Task: estimate the PET-MAD corrected by r²SCAN, by classical dynamics result for alpha-Ag3VO4 (remark: an upper limit).
Answer: log tracer diffusion coefficient of Ag (or its upper limit) at 600 K in the perfect crystal -8.19 log₁₀ of cm²/s and log10 of Ag's ionic conductivity (or its upper limit) at 600 K in the perfect crystal, in dynamics under a potential corrected by DFT -3.00 S/cm

Q: What does PET-MAD corrected by r²SCAN+rVV10, by classical dynamics give for AgNbMoS4 (No. 63) (element: Ag, temperature: 600, vacancies: 0)?
A: The log tracer diffusion coefficient of Ag (or its upper limit) at 600 K in the perfect crystal is -4.58 log₁₀ of cm²/s, the log10 of Ag's ionic conductivity (or its upper limit) at 600 K in the perfect crystal, in dynamics under a potential corrected by DFT is 0.17 S/cm and the activation energy of Ag's diffusion in the perfect crystal, in dynamics under a potential corrected by DFT is 0.16 eV.

Q: What does PET-MAD corrected by r²SCAN, by classical dynamics give for Ag3Ta4S8 (No. 186) (element: Ag, temperature: 600, vacancies: 0)?
A: The log tracer diffusion coefficient of Ag (or its upper limit) at 600 K in the perfect crystal is -4.75 log₁₀ of cm²/s and the activation energy of Ag's diffusion in the perfect crystal, in dynamics under a potential corrected by DFT is 0.15 eV.

Task: estimate the PET-MAD corrected by r²SCAN, by classical dynamics result for Ag3PO4 (P-43n) (element: Ag, temperature: 600, vacancies: 0) (remark: an upper limit).
Answer: log tracer diffusion coefficient of Ag (or its upper limit) at 600 K in the perfect crystal -8.20 log₁₀ of cm²/s and log10 of Ag's ionic conductivity (or its upper limit) at 600 K in the perfect crystal, in dynamics under a potential corrected by DFT -2.74 S/cm

Q: What does PET-MAD corrected by r²SCAN, by classical dynamics give for Ag2S (P212121) (element: Ag, temperature: 600, vacancies: 0)?
A: The log tracer diffusion coefficient of Ag (or its upper limit) at 600 K in the perfect crystal is -4.75 log₁₀ of cm²/s, the log10 of Ag's ionic conductivity (or its upper limit) at 600 K in the perfect crystal, in dynamics under a potential corrected by DFT is 0.69 S/cm and the activation energy of Ag's diffusion in the perfect crystal, in dynamics under a potential corrected by DFT is 0.12 eV.

Q: What does PET-MAD corrected by r²SCAN+rVV10, by classical dynamics give for AgHf3S6 (No. 162) (element: Ag, temperature: 600, vacancies: 0)?
A: The log tracer diffusion coefficient of Ag (or its upper limit) at 600 K in the perfect crystal is -6.21 log₁₀ of cm²/s and the activation energy of Ag's diffusion in the perfect crystal, in dynamics under a potential corrected by DFT is 0.46 eV.

Q: What does PET-MAD corrected by r²SCAN, by classical dynamics give for Ag7S4 (P21) (element: Ag, temperature: 600, vacancies: 0)?
A: The log tracer diffusion coefficient of Ag (or its upper limit) at 600 K in the perfect crystal is -4.77 log₁₀ of cm²/s and the activation energy of Ag's diffusion in the perfect crystal, in dynamics under a potential corrected by DFT is 0.12 eV.

Task: estimate the PET-MAD corrected by r²SCAN, by classical dynamics result for AgAsS (No. 62) (remark: an upper limit).
Answer: log tracer diffusion coefficient of Ag (or its upper limit) at 600 K in the perfect crystal -8.47 log₁₀ of cm²/s and log10 of Ag's ionic conductivity (or its upper limit) at 600 K in the perfect crystal, in dynamics under a potential corrected by DFT -3.83 S/cm